Formula, Space group, Method, Remark, net magnetization [μ_B/atom]
Cr2TaNbO8, P2, DFT-r2SCAN, -, 0.00
IrSc₂Y, Pnma, DFT-r2SCAN, -, 0.07
hafnium(IV) selenide, Pnnm, DFT-PBE, -, 0.00
Be₄ZnMgN₄, P2/m, HSEsol, -, 0.00
GaVIr₂, I4/mmm, DFT-r2SCAN, the magnetic order is undecided, 0.07
Rh₂CoCaSi₂, Cmmm, DFT-r2SCAN, -, 0.00
Cs2AlH3, P-3m1, HSEsol, -, 0.00
Li₄SbS₂I₃, P2₁, r²SCAN+D4, -, 0.00
BaLi₂GeSe₄, I4̄2m, r²SCAN+rVV10, -, 0.00
Li2NiCl4, Cmmm, r²SCAN+U, -, 0.00
HfMgS₃, Fddd, DFT-r2SCAN, -, 0.00
Co2RhPt, P4/mmm, DFT-r2SCAN, -, 1.36
HP-SnPtLa, -, DFT-PBE, -, 0.00
Ca2Ti2Ni3Si3, Pm, DFT-PBE, -, 0.00
Al₃Zr₄, P6/mmm, DFT-r2SCAN, -, 0.00
Fe₈Nb₄Y, P6/mmm, DFT-r2SCAN, -, 0.00